At the r²SCAN+rVV10 level, a surface W atom (bonded to 10 W, and to 2 C of the adsorbate; 0.1 Å above the adsorbate-free surface's top heavy atom; one of 2 alike) beside intact adsorbed benzaldehyde on bare W(110) (coverage 0.88 per nm²) shows a smallest bond length d(W–W) of 2.74 angstrom, a longest W–W bond length of 3.20 angstrom, a shortest W–C bond length to the adsorbate of 2.19 angstrom and a longest W–C bond length to the adsorbate of 2.51 angstrom.